Calculated properties

Formula & Symmetry & System & Functional & Volume [Å³ per atom] \\
\hline
SrZnSi2O6 & R-3 & - & DFT-r2SCAN & 12.1 \\
Pd$_{5}$CuCd$_{4}$ & P4/mmm & +1.5% uniaxial strain along [110] & PET-OMAD-S (machine-learned potential) & 15.9 \\
Cd5BeS3Te3 & Cm & - & DFT-HSE06 & 27.7 \\
Pb$_{2}$ScO$_{3}$F & P4/nmm & - & DFT-HSE06 & 15.7 \\